Calculated properties

Task: estimate the r2SCAN-D4//ωB97X-D3(BJ) result for the gas-phase dissociation SiEt(NMe2) → SiEt + NMe2 (remark: not checked against measurements).
Answer: bond dissociation energy at 0 K 3.76 eV

Task: estimate the HSE06 on r2SCAN+rVV10 geometries result for a free-standing (100) slab of antipolar orthorhombic (Pbca) Hf$_{0.5}$Zr$_{0.5}$O$_{2}$ with 6 cation layers (hkl relative to a 10.0 Å × 5.2 Å × 5.1 Å cell, alternating Hf and Zr cation planes, each surface covered with 1 H$_{2}$O per 27 Å² cell) (remark: not checked against measurements; sensitive to the arrangement of H; the k-mesh can miss a band edge).
Answer: ionisation energy (mean of both faces) 7.60 eV, electron affinity (mean of both faces) 2.01 eV and calculated band gap (counting any surface states) 5.59 eV

Q: What does transition-state theory on optB88-vdW//r2SCAN+rVV10 give for the reaction Hf(OtBu)4 → Hf(OtBu)3* + OtBu* (Hf(OtBu)4 = tetrakis(tert-butoxo)hafnium) at a full inhibitor layer of 3-hexyne (bound by hexyne → C6H9* + ½ H2; 3.4 per nm²) on bare W(110) slab (A = 1.48 nm², P = 10 Pa) (remark: not checked against measurements; a surface atom is drawn up, over an unknown barrier; from a constrained structure, not a true saddle; the final products' energy is unknown; with estimated vibrations)?
A: The log10 of the net rate per site in s⁻¹, ignoring competing reactions (150 °C) is -56.6, the log10 of the net rate per site in s⁻¹, ignoring competing reactions (250 °C) is -47.2 and the log10 of the net rate per site in s⁻¹, ignoring competing reactions (350 °C) is -40.7.

Q: What does r2SCAN give for an In atom (bonded to 5 O; to 4 O without the defect; 2.59 Å from the defect) at interstitial H (charge -1; as a hydroxyl; nearest metals Ga at 2.4 Å, In at 2.5 Å, Zn at 2.6 Å, In at 2.6 Å and Ga at 3.5 Å) in a-InGaZnO$_{4}$ obtained at a quenching rate of 3 K ps⁻¹ (remark: such values missed their lab check, which had only other elements; a learned potential made the glass; metals trap two of the electrons, and in HSE06 such forms are almost never as stable as charge +1; includes a lasting rearrangement of the glass)?
A: The quadrupole coupling C_Q of ¹¹⁵In is -269 MHz and the field-gradient asymmetry η is 0.66.

Task: estimate the DD-r2SCAN result for the (B$_{\mathrm{Si}}$ + V$_{\mathrm{O}}$) complex in zircon-type hafnium silicate (ground-state structure at each charge state q) (remark: the supercell may bias an open shell's anisotropy; not checked against measurements).
Answer: lowest principal value of the elastic dipole (positive if it expands the crystal) (charge +2, Fermi level at the valence band top) -8.8 eV, middle principal value of the elastic dipole (positive if it expands the crystal) (charge +2, Fermi level at the valence band top) -3.9 eV and highest principal value of the elastic dipole (positive if it expands the crystal) (charge +2, Fermi level at the valence band top) 5.4 eV

Task: estimate the r2SCAN+rVV10 result for a free-standing ZrO$_{2}$ slab (parent phase: tetragonal P42/nmc, orientation: (001), cation layers: 6) (indices w.r.t. 3.6×3.6×5.2 Å cell, 1×2 in-plane repeat, clean) (remark: not checked against measurements).
Answer: mean bond length of O bound to 2 cations (at the surface) 2.03 Å, mean Bader charge of O bound to 2 cations (at the surface) -1.27 e, mean bond length of O bound to 4 cations (at the surface) 2.25 Å and mean Bader charge of O bound to 4 cations (at the surface) -1.34 e

Task: estimate the r2SCAN result for the Si adatom on Rh-terminated Pnma Rh2Si(100) (unreconstructed, termination with the lowest surface energy) (remark: not checked against measurements).
Answer: Vineyard attempt frequency (along [010]) 41 THz and magnitude of the saddle's imaginary frequency (along [010]) 2.5 THz

Q: What does r2SCAN+rVV10 give for a surface Si atom (bonded to O and Si, and to F and Cl of the adsorbate; 0.6 Å above the adsorbate-free surface's top heavy atom) beside reacted ClF3 (split into Cl (on Si) and 3 × F (on Si)) on (2×1)-reconstructed Si(100) surface with one Si–OH and one Si–H per dimer, all Si–OH on the same side of the row (adsorbed at a surface density of 0.85 × 10¹⁴ per cm²) (remark: other products may be lower)?
A: The bond length Si-O is 1.64 Å, the bond length Si-Si is 2.34 Å, the bond length Si-F (to the adsorbate) is 1.60 Å and the bond length Si-Cl (to the adsorbate) is 2.03 Å.